CeGa2Al2 (space group I4/mmm) was studied in r2SCAN meta-GGA, where its imaginary part of the interband dielectric function at 0.5 eV equals 53, its imaginary part of the interband dielectric function at 0.75 eV equals 38, its imaginary part of the interband dielectric function at 1 eV equals 37, its imaginary part of the interband dielectric function at 1.25 eV equals 38, its imaginary part of the interband dielectric function at 1.5 eV equals 32 and its imaginary part of the interband dielectric function at 2 eV equals 24.

In the lab, LaH3 (Fm-3m) shows an optical gap of 1.87 eV. Within GW (G₀W₀@HSE06), LaH3 (space group Fm-3m) is found to have a calculated smallest direct gap of 1.01 eV, a Z factor at the valence band edge of 0.78, a quasiparticle weight at the conduction band minimum of 0.80, a calculated Eg (with SOC) of 0.76 eV and a calculated spin-orbit-corrected direct band-gap energy of 0.97 eV.